First-principles data

Formula	Functional	V/N [Å³ per atom]
anti-ThCr2Si2-type La$_{2}$BiO$_{2}$	DFT-PBEsol	23